Simulation summary

Q: What does BEEF-vdW give for TiNbRuAl5 [No. 123]?
A: The formation energy from the elements is -0.36 eV per atom.

Task: estimate the r2SCAN+SOC result for Zr3HfSi4 [No. 6].
Answer: formation energy from the elements -0.95 eV per atom